[r²SCAN with semicore states] amorphous multicomponent oxide with In, Ga and Zn cations in a mole ratio of 3:2:1, In atom (bonded to 5 O at 2.04 to 2.17 Å), pristine, quenched model 8 (remark: such values missed their lab check, which had only other elements; a learned potential made the glass): C_Q (e²qQ/h) of ¹¹⁵In = -235 MHz
[LAK on r²SCAN geometries] amorphous indium zinc oxide with an atomic In:Zn ratio of 5:1, In atom (with a share of the trapped electrons; neighbours O at 2.10, 2.25, 2.25, 2.44 and 2.44 Å; nearest metal In at 2.78 Å; 3.85 Å from the defect) at interstitial H (charge -1; as a hydroxyl; nearest metals In at 2.7 Å, In at 2.7 Å, In at 2.9 Å, In at 3.3 Å and In at 3.3 Å) (remark: such values missed their lab check, which had only other elements; a learned potential made the glass; metals trap two of the electrons, and in HSE06 such forms are almost never as stable as charge +1; includes a lasting rearrangement of the glass): C_Q (e²qQ/h) of ¹¹⁵In = -282 MHz, electric-field-gradient (EFG) asymmetry η = 0.47
[r²SCAN] In₂O₃ with an amorphous structure, In atom (bonded to 5 O; to 4 O without the defect; 3.52 Å from the defect) at interstitial H (charge -1; as a hydroxyl; nearest metals In at 2.6 Å, In at 2.7 Å, In at 2.8 Å, In at 3.5 Å and In at 3.6 Å) (remark: such values missed their lab check, which had only other elements; a learned potential made the glass; the structure isn't a minimum in HSE06; it may ionize in a larger cell; metals trap two of the electrons, and in HSE06 such forms are almost never as stable as charge +1; includes a lasting rearrangement of the glass; the sign means little, as η is near 1): C_Q (e²qQ/h) of ¹¹⁵In = 224 MHz, electric-field-gradient (EFG) asymmetry η = 0.95
[LAK on r²SCAN geometries] amorphous In-Ga-Zn oxide (In:Ga:Zn = 10:1:1), In atom (bonded to 6 O at 2.07 to 2.38 Å), defect-free, quenched sample 5 (remark: such values missed their lab check, which had only other elements; a learned potential made the glass): C_Q (e²qQ/h) of ¹¹⁵In = 133 MHz
[LAK on r²SCAN geometries] amorphous indium zinc oxide with an atomic In:Zn ratio of 2:1, In atom (bonded to 5 O; to 6 O without the defect; 2.39 Å from the defect) at an O vacancy (charge +2; the missing O was bonded to 3 In; nearest metals In at 2.3 Å, In at 2.3 Å, In at 2.4 Å, Zn at 3.1 Å and In at 3.6 Å) (remark: such values missed their lab check, which had only other elements; a learned potential made the glass): C_Q (e²qQ/h) of ¹¹⁵In = 256 MHz
[r²SCAN] amorphous In-Ga oxide (In:Ga = 2:1), In atom (bonded to 6 O; 3.56 Å from the defect) at an O vacancy holding two H (charge 0; as two H on metals; the missing O was bonded to 2 In and 2 Ga; nearest metals In at 1.9 Å, Ga at 2.1 Å, In at 2.1 Å, Ga at 2.9 Å and Ga at 3.4 Å) (remark: such values missed their lab check, which had only other elements; a learned potential made the glass; includes a lasting rearrangement of the glass): C_Q (e²qQ/h) of ¹¹⁵In = -210 MHz, electric-field-gradient (EFG) asymmetry η = 0.76